DFT results

SiO2(101) surface (α-cristobalite) bearing 4.9 OH/nm² as single silanols, reaction O-WF5* + BH3 → O-WHF4* + BH2F (ligand swap with a co-reactant; following O-H* + WF6 → O-WF5* + HF; the grafted W is bonded to one O of the surface), cell cross-section 1.63 nm² parallel to the surface by rev-vdW-DF2//r2SCAN+rVV10 (remark: not checked against measurements) -> pre-reaction adsorption energy, negative when bound -0.87 eV, reaction energy from separated reactants to separated products 0.22 eV, E_rxn at the most stable site found (separated products vs. separated reactants) 0.16 eV, pre-desorption reaction energy, from separated reactants to adsorbed products -0.29 eV, E_des (product) 0.51 eV
Si(100)-(2×1):H (one H per dimer atom), reaction Si-H* + MgCp2 → Si-C5H5* + MgH(C5H5) (ligand's swap with surface hydrogen), calculated in a cell of 1.18 square nanometers by HSE06-D3(BJ)//r2SCAN+rVV10 (remark: not checked against measurements) -> reactant E_ad (negative for exothermic adsorption) -0.61 eV, reaction energy from separated reactants to separated products 1.05 eV, pre-desorption reaction energy E_rxn (vs. separated reactants) 0.69 eV, energy cost of releasing the product molecule from the surface into the gas phase 0.36 eV
H-terminated Ge(111) (one H per surface Ge atom), etch step (*Ge)3GeH + CF3(g) → (*Ge)3Ge• + CHF3(g) (CF3• taking H), computational cell spanning 1.25 nm² in the surface plane by RPBE//r2SCAN+rVV10 (remark: not checked against measurements) -> initial-state adsorption energy E_ad (negative for binding) 0.08 eV, reaction energy from separated reactants to separated products -1.58 eV, energy change on forming the adsorbed products from the separated reactants -1.50 eV, energy required to desorb the volatile reaction product -0.07 eV
hydroxylated monoclinic HfO2(001), with 7.6 bridging OH per nm², reaction O-AlMeCl* + H2O → O-AlCl(OH)* + CH4 (co-reactant's ligand exchange; following O-H* + AlMe2Cl → O-AlMeCl* + CH4; the grafted Al is bonded to two O and one OH of the surface), calculated in a cell of 1.06 square nanometers by r2SCAN+rVV10 (remark: not checked against measurements) -> reactant E_ad (negative for exothermic adsorption) -1.16 eV, reaction energy from separated reactants to separated products -1.62 eV, ΔE from infinitely separated reactants to infinitely separated products for the best of the sites tested -2.05 eV, pre-desorption reaction energy E_rxn (vs. separated reactants) -1.89 eV, energy cost of releasing the product molecule from the surface into the gas phase 0.27 eV
bare InP film surface, (110) orientation, reaction N2H4 → NHNH2* + H* (dissociative adsorption), cell cross-section 1.47 nm² parallel to the surface by HSE06-D3(BJ)//r2SCAN+rVV10 (remark: not checked against measurements) -> pre-reaction adsorption energy, negative when bound -1.35 eV, energy of reaction, from isolated reactants to product -0.62 eV, E_rxn at the most stable site found (product vs. separated reactants) -0.70 eV